Calculated properties

bare Mo(110), reaction MoOF4 → MoOF3* + F* at a full inhibitor layer of bis(dimethylamino)dimethylsilane (bound by SiMe2(NMe2)2 → SiC6H17N2* + ½ H2; 2.0 per nm²), less one molecule per cell,, 1.54 nm² cell by r2SCAN+rVV10 -> reacting Mo-F distance at the transition state (shorter of two) 2.16 Å, reacting Mo-F distance at the transition state (longer of two) 2.28 Å, reacting Mo-Mo distance at the transition state 2.50 Å
W (110), bare, reaction MoF6 → MoF5* + F* at a full inhibitor layer of butanethiol (bound by BuSH → C4H9* + S* + ½ H2; 2.7 per nm²), surface cell area 1.48 nm² by r2SCAN+rVV10 (remark: an unconfirmed saddle; its electronic state is in doubt; the inhibitors move aside, over an unknown barrier) -> reacting Mo-F distance at the transition state 1.90 Å, reacting Mo-W distance at the transition state 3.92 Å, reacting F-W distance at the transition state 3.80 Å